[r2SCAN (VASP)] O2 on Ru(0001) precovered with 3/4 ML O under -3% strain: activation barrier for dissociation of O2 = 0.86 eV, dissociative adsorption energy of O2 = -2.34 eV, work function prior to adsorption of O2 = 6.44 eV
[PET-MAD (a learned potential)] a Σ17(223) grain boundary in Ir with H in hole 2 and C in hole 3 and P for its tight atom: E_seg per defect = -0.333 eV, grain-boundary energy γGB = 0.661 J/m2, excess volume per unit area = 0.808 angstrom
[a tunnelling model on HSE06 with spin–orbit coupling] substitutional Sn on Si site 1 (3 Ti, 2 Ge and 1 Si neighbors) in plane 1 of the amorphous Ti0.62(Si,Ge)0.38/Si0.5Ge0.5 interface (sample 3): log₁₀ of contact resistivity ρc in Ω-cm² = -8.82
[PET-MAD (a learned potential)] Ar hopping along O-Si⁴⁺-O at a Si(111)/SiO2 interface, model A (around 5: Si-O-Si 124° and 117°) at -2.4% strain: formation energy referenced to the atom in crystalline Si = -5.54 eV, ΔE of the hop = -0.977 eV
[CCSD(T) at the basis limit] Al(OH) + H3Si–SiH3 insertion reaction: barrier to insertion = 141.80 kJ mol⁻¹, ΔE_rxn = -64.97 kJ mol⁻¹, singlet–triplet separation of the inserting reagent = 295.92 kJ mol⁻¹
[kinetic Monte Carlo on PET-MAD (a learned potential)] oxygen on a monolayer of Pt on Ru(0001), after 3 L of O2 at 350 K: O_ads coverage = 0.41 ML
[r2SCAN (VASP, relaxed)] substitutional sulfur impurity at the amorphous-Ti0.50Ge0.50-on-Ge contact (sample 1, atomic plane 2, Ge site 3, first shell of 1 Ti and 4 Ge): dopant segregation energy referenced to the bulk = -1.76 eV, ΦBn shift = -0.307 eV, dopant-induced volume change = -9.05 Å^3
[PET-MAD (a learned potential)] Σ3 (110) twist boundary in molybdenum with chlorine replacing the host atom at the compressed site: E_seg per defect = -1.68 eV, excess volume per unit area = 0.694 angstrom
[LDA (SIESTA, unrelaxed, basis: double-ζ polarised)] Σ7(123) GB in Rh: grain boundary specific resistivity = 0.4946 fΩ m²
[ωB97M-V (PySCF, def2-TZVPD)] the insertion of AlF into H3Si-F: prereactive complex binding energy = 14.31 kJ mol⁻¹, ΔE_rxn = -98.60 kJ mol⁻¹
[r2SCAN meta-GGA] Si0.5Ge0.5 contacted by an amorphous Ti0.33(Si,Ge)0.67 film incorporating boron on silicon site 2 (adjacent to 2 Ti, 3 Ge and 1 Si, sample 3): dopant-induced volume change = -9.35 Å^3, residual ΔE after dopant removal = 0.0014 eV, unrecovered volume change after removing the dopant (magnitude) = 0.099 Å^3
[a tunnelling model on r2SCAN (VASP, relaxed, k points: 4)] As for Si in plane 4 (site 2, with 1 Ge and 3 Si as neighbours) at a contact of amorphous Ti0.50(Si,Ge)0.50 on Si0.5Ge0.5, sample 9: log₁₀ of contact resistivity ρc in Ω-cm² = -9.48